First-principles data

compound	symmetry	system	measured	functional	E_vac − E_VBM [eV]
BiAuSr	F-43m	(110) face, d_slab = 7.5 Å	-	r2SCAN	3.97
GeO2	Pnma	(100) face, d_slab = 9.7 Å	-	PBEsol	7.02
ScY2LaO6	Cm	(010) face, d_slab = 7.4 Å	-	HSE06	5.28
BiCuBaSe3	P2_1/m	(010) face, d_slab = 8.3 Å	-	HSEsol	4.95
BaLaFeO4	I4mm	(100) surface, 3.8 Å film	-	r2SCAN	4.28
B1 KBr	-	(001) face, d_slab = 19.7 Å	KBr (Fm-3m): ionisation energy 8.37 eV (photoelectric threshold)	PBEsol	6.02
HgZn2S3	Cmc21	(110) surface, 7.6 Å film	-	r2SCAN	6.26
LaTaN2O	Pbcm	(010) surface, 11.2 Å film	-	r2SCAN	5.30
Al4GaP2Sb3	Cm	(010) face, d_slab = 4.2 Å	-	rev-vdW-DF2	5.43
GeTe2	I-42d	(110) surface, 8.2 Å film	-	HSE06	4.58
Cs2GeBr6	Fm-3m	(111) face, d_slab = 12.3 Å	-	HSE06	6.85
Sn4OF6	P2_12_12_1	(010) face, d_slab = 10.7 Å	-	PBEsol	5.58